Computed values

Compound, Space group, Theory, Result
Tl2Cr2SnS6, P-31m, r²SCAN, magnitude of the Cr spin magnetic moment with spin-orbit coupling 2.76 μB
FrZnMnF₆, Imma, r²SCAN+U, magnitude of the Mn spin magnetic moment with spin-orbit coupling 3.31 μB
Ni₃PoO₆, R3, r²SCAN+U, magnitude of the Ni spin magnetic moment with spin-orbit coupling 1.67 μB; net spin moment μS from a spin-orbit calculation 2.00 μB per formula unit
CuReF₆, P1̄, r²SCAN, magnitude of the Cu spin magnetic moment with spin-orbit coupling 0.62 μB; magnitude of the Re spin magnetic moment with spin-orbit coupling 1.29 μB
Na₃PaCl₇, Cm, r²SCAN+rVV10, magnitude of the Pa spin magnetic moment with spin-orbit coupling 0.85 μB; net spin moment μS from a spin-orbit calculation 0.93 μB per formula unit
Ni₂RhIr₃, C2/c, r²SCAN, magnitude of the Ni spin magnetic moment with spin-orbit coupling 0.27 μB; net spin moment μS from a spin-orbit calculation 0.71 μB per formula unit
Sc₂HfFe₉, R3̄m, r²SCAN, magnitude of the Sc spin magnetic moment with spin-orbit coupling 0.64 μB; magnitude of the Hf spin magnetic moment with spin-orbit coupling 0.57 μB; net spin moment μS from a spin-orbit calculation 18.52 μB per formula unit
Na₃Pu₂F₈, Cmmm, r²SCAN+U, magnitude of the Pu spin magnetic moment with spin-orbit coupling 4.66 μB; net spin moment μS from a spin-orbit calculation 10.73 μB per formula unit
FePt2O6, P-31m, r²SCAN, magnitude of the Fe spin magnetic moment with spin-orbit coupling 3.84 μB; net spin moment μS from a spin-orbit calculation 0.57 μB per formula unit
PdPu2N2, I4/mmm, r²SCAN, magnitude of the Pu spin magnetic moment with spin-orbit coupling 3.94 μB
Y5Hf, Cmmm, r²SCAN, magnitude of the Hf spin magnetic moment with spin-orbit coupling 0.44 μB; net spin moment μS from a spin-orbit calculation 0.46 μB per formula unit
V₂WFe, Pmma, r²SCAN, magnitude of the W spin magnetic moment with spin-orbit coupling 0.22 μB; magnitude of the Fe spin magnetic moment with spin-orbit coupling 2.34 μB; net spin moment μS from a spin-orbit calculation 0.68 μB per formula unit
AcNpO₄, C2/c, r²SCAN+U, magnitude of the Np spin magnetic moment with spin-orbit coupling 1.67 μB; net spin moment μS from a spin-orbit calculation 1.87 μB per formula unit
CuCrSnTe₄, Imma, r²SCAN+rVV10, magnitude of the Cr spin magnetic moment with spin-orbit coupling 3.13 μB
CrPd₁₅Sn₄, P4/mmm, r²SCAN, magnitude of the Cr spin magnetic moment with spin-orbit coupling 3.38 μB
CoPt₅As, P4/mmm, r²SCAN, magnitude of the Co spin magnetic moment with spin-orbit coupling 2.41 μB